First-principles data

According to rMS-RPBEl, AgPd2Zn (Fm-3m) has a formation energy per atom of -0.3 eV atom⁻¹.
At the r²SCAN+SOC level, HfMgPtZn (P42/mmc, #131) shows a mean density of states in a window of roughly ±0.4 eV centred on EF of 0.400 states/eV per atom.